Compound, Symmetry, Case, Theory, Remark, Result
alpha-CuP2O4H4, -, "neutral hydrogen self-interstitial (H_i), simulation box of 44 atoms", r2SCAN+D3(BJ), -, computed width of the largest electronic gap close to E_F 2.840 eV; computed HOMO-LUMO gap 0.000 eV
Rb2AuBi, Cmcm, "K substituting for Rb, 1 in 16", LC-ωPBE, -, computed width of the largest electronic gap close to E_F 5.890 eV; computed HOMO-LUMO gap 5.890 eV
Sc4CdZnO8, F-43m, -, HSE, -, computed width of the largest electronic gap close to E_F 4.802 eV; computed HOMO-LUMO gap 4.802 eV
K2NaSbCl6, R3, -, LDA, -, computed width of the largest electronic gap close to E_F 3.185 eV; computed HOMO-LUMO gap 3.185 eV
RaSrBr4, R-3m, "neutral radium vacancy (VRa), simulation box of 24 atoms", DD-RSH-CAM, "doubtful: a hybrid seldom loses a moment, so this one has probably kept a false state from its start", computed width of the largest electronic gap close to E_F 5.572 eV; total spin moment per cell 0.000 μB; highest spin magnetic moment among all atomic sites 0.001 μB
SnSCNF, Pnma, -, TASK, -, computed width of the largest electronic gap close to E_F 3.912 eV; computed HOMO-LUMO gap 3.912 eV
CuInHf2O6, R3, "neutral Hf interstitial, 70-atom cell", rVV10, -, computed width of the largest electronic gap close to E_F 0.795 eV; computed HOMO-LUMO gap 0.795 eV
RuSi7Ge8, P-4m2, far pair, B1WC, -, computed width of the largest electronic gap close to E_F 0.669 eV; computed HOMO-LUMO gap 0.669 eV